{"compound": "Tl2Sn3Se6", "space_group": "C2/m", "method": "r²SCAN+rVV10", "d_NN(Sn–Se) [Å]": 2.75, "d_NN(Tl–Se) [Å]": 3.18}
{"compound": "La3AgGeSe7", "space_group": "P6_3", "method": "r²SCAN+rVV10", "d_NN(Ge–Se) [Å]": 2.32, "d_NN(Ag–Se) [Å]": 2.55, "d_NN(La–Se) [Å]": 3.03}
{"compound": "Rb3Ge2I7", "space_group": "I4/mmm", "method": "r²SCAN+rVV10", "d_NN(Ge–I) [Å]": 2.91, "d_NN(Rb–I) [Å]": 3.62}
{"compound": "C13H17BrO5S", "space_group": "P2_1", "method": "r²SCAN+rVV10", "d_NN(C–H) [Å]": 1.08, "d_NN(C–O) [Å]": 1.21, "shortest C–C bond length [Å]": 1.39, "d_NN(O–S) [Å]": 1.43, "d_NN(C–Br) [Å]": 2.04}